{"compound": "Nb2Ti3W3N8", "space_group": "P3m1", "system": "+2% (0001) biaxial strain", "method": "PET-OMAD-S (machine-learned potential)", "E(ε) − E(0) [meV per atom]": 14.18, "⟨σ_∥⟩ (tension positive) [GPa]": 11.03}
{"compound": "monoclinic ZrO2", "system": "uniaxial [001] strain of +1%", "method": "LDA", "E(ε) − E(0) [meV per atom]": 0.442, "uniaxial tensile stress (negative in compression) [GPa]": 1.605}
{"compound": "Y2Sc2InN5", "space_group": "I4/mmm", "system": "-2.4% (001) biaxial strain", "method": "PBEsol", "E(ε) − E(0) [meV per atom]": 18.92, "⟨σ_∥⟩ (tension positive) [GPa]": -10.31}
{"compound": "Hf2Ti3N5", "space_group": "R-3m", "system": "+2% (0001) biaxial strain, out-of-plane dimension fixed", "method": "CHGNet 0.3.0 (machine-learned potential)", "E(ε) − E(0) [meV per atom]": 11.80, "⟨σ_∥⟩ (tension positive) [GPa]": 8.856}